Calculated properties

Crystal & Space group & Theory & Result \\
\hline
orthorhombic GaPaV₂O₈ (gallium protactinium vanadium oxide) & Cmmm, no. 65 & r²SCAN & mean Bader charge (Ga) 2.04 e; mean Bader charge (Pa) 3.02 e; mean Bader charge (V) 2.20 e; mean Bader charge (O) -1.18 e \\
monoclinic Sc₆SnGe₂Se₃ & C2/m, no. 12 & r²SCAN & mean interband ε2 from 800 to 2500 nm 17 \\
MgAg14Sn & P4/mmm & r²SCAN & plasma frequency 6.54 eV; rms Fermi velocity 10.5 ×10⁵ m/s; resistivity times mean free path 13.0 ×10⁻¹⁶ Ω m²; lowest plasma frequency 6.47 eV; highest plasma frequency 6.67 eV; resistivity times mean free path along best axis 12.9 ×10⁻¹⁶ Ω m² \\
tetragonal ZrNbAs (zirconium niobium arsenide) & I4/mmm, no. 139 & r²SCAN & unscreened plasma energy of free electrons 4.32 eV; least unscreened plasma energy over polarisations 3.75 eV; lowest plasmon 19.49 eV; plasmonic quality −ε1/ε2 at 633 nm 0.02; sunlight absorbed by an opaque piece 41 %; daylight through a 10 nm film 20 % \\
orthorhombic UICl₂ & Cmcm, no. 63 & r2SCAN+rVV10 & sizes of spin moments (with spin-orbit coupling, U) 2.64 μB; net spin moment (with spin-orbit coupling) 2.90 μB per formula unit \\
ScAu4In & C2/m & r²SCAN & volume 18.7 Å³/atom \\
orthorhombic Sr-Zn compound SrZn₃ & Pmmn, no. 59 & r²SCAN & field gradient Vzz (Sr) -2.16 ×10²¹ V/m²; field gradient's asymmetry (Sr) 0.99; quadrupole coupling size (Sr) 15.9 MHz; highest NQR line (Sr) 2.43 MHz \\
tetragonal Co-Ni-Ga compound CoNi₄Ga₅ & P4/mmm, no. 123 & r²SCAN & magnetisation 0.084 T; spin polarisation at Fermi level 2 % \\
monoclinic Na₂VCl₆ (sodium vanadium chloride) & P2₁/c, no. 14 & r2SCAN+U shifted to the HSE06 gap & refractive index at long wavelengths 1.92; electronic permittivity 3.70; refractive index at 589 nm 2.06; birefringence at long wavelengths 0.057; birefringence at 589 nm 0.093; onset of direct absorption at 1 per μm 2.54 eV \\
orthorhombic ZrGeTe₄ & Cmc2₁, no. 36 & r2SCAN + SOC & valence spin splitting 15 meV; valence spin splitting coefficient α 0.37 eV Å; conduction spin splitting 3 meV \\
orthorhombic Rb-K-Cd-Sn compound RbKCdSn & Amm2, no. 38 & r²SCAN & electron density of states mass 0.69 m_e; effective density of conduction states at 300 K 1.4e+19 per cm³; distance to the next conduction band 0.63 eV; hole mass 0.96 m_e; hole density of states mass 1.1 m_e; effective density of valence states at 300 K 2.8e+19 per cm³ \\
rhombohedral Mg₂InTaO₆ (magnesium indium tantalum oxide) & R3, no. 146 & HSE & theoretical band gap 5.52 eV \\